Computed values

Crystal & System & Theory & Remark & Result \\
\hline
Si(100)-(2×1), with one H on each dimer atom & etch step (*Ge)2(*SiH)SiF + HF(g) + H2O(g) → (*Ge)(*SiH)SiF2 + *GeH + H2O(g) (HF breaking the Si-Ge back bond, with H2O as the proton's relay; Ge in place of two of the site's Si neighbours), 1.18 nm² cell & HSE06-D3(BJ)//r2SCAN+rVV10 & r2SCAN+rVV10 missed its lab check on barriers; a higher saddle may lie on the way; the saddle covers only a later part of the step & reaction barrier with respect to the adsorbed reactant 1.18 eV; transition-state energy relative to the separated reactants 0.41 eV \\
amorphous InGaZnO$_{4}$ quenched at 270 K/ps & O atom (bonded to 2 In and 1 Zn; 3.22 Å from the defect) at interstitial H (charge -1; as H on metal; nearest metals In at 1.8 Å, Zn at 2.0 Å, Zn at 2.5 Å, Ga at 3.2 Å and Zn at 3.2 Å) & HSE06 on r2SCAN geometries & such values missed their lab check; a learned potential made the glass; usually not the lowest form at this charge; includes a lasting rearrangement of the glass & ¹⁷O NMR quadrupolar coupling parameter C_Q 4.74 MHz \\
gaseous IrI(CO) & name: carbonyliodoiridium & B2GP-PLYP-D3(BJ)//ωB97X-D3(BJ) & not checked against measurements; probably a little low, as the bonds to iodine come out too short & VDE of the anion 3.60 eV \\
OH-terminated α-cristobalite SiO$_{2}$(101) (single silanols, 4.9 OH/nm²) & butanethiol adsorbed, slab cell with a surface area of 1.63 nm² & transition-state theory on r2SCAN+rVV10 & not checked against measurements & Arrhenius E$_{a}$ for molecular desorption at 250 °C 0.59 eV; log10 of the pre-exponential factor for molecular desorption in s⁻¹ at 250 °C 17.5; log10 of the molecular desorption rate constant in s⁻¹ at 150 °C 10.4; log10 of the molecular desorption rate constant in s⁻¹ at 250 °C 11.8; log10 of the molecular desorption rate constant in s⁻¹ at 350 °C 12.7 \\